Calculated properties

rutile TiO2 [P42/mnm], Cu on Ti's site, charge -1, spin 1, about D2h symmetry, nucleus: Ti with 6 O at 1.92 to 2.00 Å, 3.54 Å from the atom with the most spin, mean of 4 alike / r2SCAN on HSE06 geometries (remark: not checked against measurements) / quadrupole coupling eQVzz/h of ⁴⁷Ti -19.4 MHz